* low-density amorphous InGaZnO$_{4}$ (5.24 g/cm³), O atom (bonded to 2 In and 1 Ga at 1.83 to 2.18 Å), pristine, quenched model 5: HSE06 on r2SCAN geometries (remark: such values missed their lab check; a learned potential made the glass) quadrupole coupling C_Q of ¹⁷O 6.03 MHz
* gaseous Cu(NH2)(acac), name: (acetylacetonato)(amido)copper: binary-encounter-Bethe (BEB) theory on Hartree-Fock orbitals with an ωB97M-V threshold (remark: not checked against measurements; its ionization threshold is unsure; Hartree-Fock's electronic state may differ from DFT's) total electron-impact ionization cross section at 70 eV 18.3 Å², total electron-impact ionization cross section at 100 eV 18.5 Å², total electron-impact ionization cross section at 200 eV 15.7 Å², total electron-impact ionization cross section at 500 eV 9.81 Å², total electron-impact ionization cross section at 1000 eV 6.14 Å²